Li2MgNi (F-43m) was studied in r2SCAN, where its total magnetic moment per atom equals 0.00 μB per atom.